Formula & Space group & System & Theory & Remark & Result \\
\hline
orthorhombic Mg4Hf4Sb3As & Amm2 & - & r²SCAN & - & compression modulus 77 GPa \\
rhombohedral Y3N2(11-20) & R-3m & 5.2 Å thick film & PBEsol & - & near-Fermi-level density of states (DOS, window half-width ≈ 0.2 eV) 0.881 states/eV per atom \\
AgCu8 & R-3 & (10-11) surface, 11.3 Å film & SG4 & - & work function 4.2 eV \\
tetragonal Mg5RhAg & P4/mmm & ruthenium-on-rhodium substitution, 1 of 4 replaced & r²SCAN & - & energy of substitution 1.4 eV \\
L12 MnPt3 & Pm-3m & Ge substituting for Mn, 1 in 8 & TM & doubtful: it includes the strain energy of another functional's geometry & energy of substitution 0.3 eV \\
orthorhombic AgInBi & Immm & - & r²SCAN & - & near-Fermi-level density of states (DOS, window half-width ≈ 0.2 eV) 0.406 states/eV per atom \\
tetragonal TaFe2Al & P4/mmm & tin-on-aluminum substitution, 1 of 8 replaced & HSE06 & - & theoretical energy gap between occupied and unoccupied states 0.000 eV \\
Sc6As2S & C2/m & (110) surface, 14.1 Å film & r²SCAN & - & work function 3.4 eV \\
TiWCr2N2 & P4mm & S substituting for N (next to 1 Cr, 1 Ti and 4 W), 1 in 8 & r²SCAN+rVV10 & - & near-Fermi-level density of states (DOS, window half-width ≈ 0.4 eV) 0.461 states/eV per atom \\
hexagonal Y2RhGa3(10-10) & P63/mmc & 9.4 Å thick film & vdW-DF2 & - & near-Fermi-level density of states (DOS, window half-width ≈ 0.2 eV) 0.583 states/eV per atom \\
KAuCdS2 & P2/c & - & vdW-DF-C09 & - & CBM effective mass 0.39 m0 \\
tetragonal Ba2Sr2SO3 & I4/mmm & - & r²SCAN & - & average volume per atom 23 Å³ per atom \\
orthorhombic InGa5P2As4 & Pmm2 & neutral vacancy on the arsenic sublattice (site 4 of 4), periodic cell with 24 atoms & HSE06 & - & theoretical max. energy gap near EF 0.217 eV; theoretical energy gap between occupied and unoccupied states 0.000 eV \\
Mg6S5Te & C222 & - & PBEsol & - & CBM effective mass 0.27 m0 \\
rhombohedral Ca2Mg4Zn(0001) & R-3m & 7.4 Å thick film & HSE06 & - & theoretical VBM–CBM gap 0.0 eV \\
tetragonal Sc2TiNbGe2 & P-4m2 & - & r²SCAN+SOC & - & formation enthalpy -0.8 eV/atom \\
CoCrP2 & P21/m & (001) surface, 17.3 Å film & r²SCAN & - & nearest-neighbor distance averaged over all atoms 2.231 angstrom; slab thickness between the outermost nuclei 16.52 angstrom; shortest interatomic distance d_min 2.147 angstrom \\
Y2SiS & I41/amd & (100) surface, 11.2 Å film & MS-PBEl & doubtful: it includes the strain energy of another functional's geometry & surface energy γ 0.7 J/m^2 \\
orthorhombic Sr4MgZn3 & Pmm2 & - & r²SCAN & - & unit-cell edge length a 4.701 angstrom; unit-cell parameter b 4.734 angstrom; lattice parameter c 11.99 angstrom \\
La2Cu2Ga & P4/mbm & (101) surface, 3.5 Å film & HSE06 & doubtful: it includes the strain energy of another functional's geometry & surface energy γ 1.0 J/m^2 \\
tetragonal CeRh2Ge2(100) & I4/mmm & 6.2 Å thick film & PBEsol & - & surface energy γ 1.8 J/m^2 \\
In2Ga5P3Sb4 & R3m & - & PET-MAD-S 1.6 (machine-learned potential) & - & arithmetic mean of the Voigt and Reuss shear moduli 32.10 GPa; E_VRH 81.13 GPa; C11 105.3 GPa; C12 36.46 GPa; C13 28.41 GPa; C33 117.8 GPa \\
monoclinic SrCaAu4Al2 & C2/m & - & r²SCAN & - & average bond length from Ca to its 8 closest atoms 3.226 angstrom; average bond length from Sr to its 8 closest atoms 3.263 angstrom \\
tetragonal Pt5NiGeSi2(100) & I-4m2 & 7.8 Å thick film & HISS & doubtful & near-Fermi-level density of states (DOS, window half-width ≈ 0.2 eV) 0.281 states/eV per atom \\